First-principles data

1. HfZrO4 (Pc), Sr on Hf's site next to W on Hf's site, polar orthorhombic phase, Hf and Zr in alternate (001) planes, charge -2, spin 1, about C1 symmetry, nucleus: W with 7 O at 2.00 to 2.20 Å, part of the defect and with the most spin: DD-PBE0 on HSE06 geometries (remark: transition-metal guests' couplings missed their lab check; the orbital term is left out, and may be large; the isotropic part lacks core polarization) axial ¹⁸³W hyperfine coupling b (A∥ = a + 2b) 8.19 MHz
2. monoclinic O2Zr, Zr-site W (W_{Zr}), charge -1, spin 3/2, about C1 symmetry, nucleus: W with 6 O at 2.03 to 2.23 Å, part of the defect and with the most spin: DD-PBE0 on HSE06 geometries (remark: transition-metal guests' couplings missed their lab check; the orbital term is left out, and may be large; the isotropic part lacks core polarization) axial ¹⁸³W hyperfine coupling b (A∥ = a + 2b) 1.68 MHz
3. alpha-Ge, substitutional W (W_{Ge}), at the measured lattice, charge 0, spin 1, about Td symmetry, nucleus: W with 4 Ge at 2.48 Å, part of the defect and with the most spin: PBEsol on HSE06 geometries (remark: transition-metal guests' couplings missed their lab check; the orbital term is left out, and may be large; the isotropic part lacks core polarization) axial ¹⁸³W hyperfine coupling b (A∥ = a + 2b) 0.00 MHz
4. rutile TiO2 (P42/mnm), W on Ti's site, charge 0, spin 1, about Cs symmetry, nucleus: W with 6 O at 1.87 to 1.99 Å, part of the defect, 3.61 Å from the atom with the most spin: r2SCAN on HSE06 geometries (remark: transition-metal guests' couplings missed their lab check; the orbital term is left out, and may be large; the isotropic part lacks core polarization; in a test radical the isotropic part was over 25% off the all-electron value) axial ¹⁸³W hyperfine coupling b (A∥ = a + 2b) -10.5 MHz
5. monoclinic HfO2 (P21/c), W–H complex (W_{Hf}–H_{i}), charge +1, spin 1, about C1 symmetry, nucleus: W with 7 O at 2.01 to 2.19 Å, part of the defect and with the most spin: r2SCAN on HSE06 geometries (remark: transition-metal guests' couplings missed their lab check; the orbital term is left out, and may be large; the isotropic part lacks core polarization; in a test radical the isotropic part was over 25% off the all-electron value) axial ¹⁸³W hyperfine coupling b (A∥ = a + 2b) 9.33 MHz